Calculated properties

At the DFT (r2SCAN) level, ordered Si₀.₅Ge₀.₅ (Pm, No. 6) (remark: doubtful: it includes the strain energy of another functional's geometry) shows a heat of formation of 0.02 eV/atom.
At the DFT (PBE) level, Mg6HgSn (P4/mmm) shows a N(E) within ~0.4 eV of EF of 0.387 states/eV per atom.